Calculated properties

Compound  Symmetry  Functional  Remark  Mean electron mass [m_e]
PbZnSSe  P3m1  mBJ  -  0.28
Na2GeBr3Cl  Amm2  r2SCAN meta-GGA  doubtful  0.73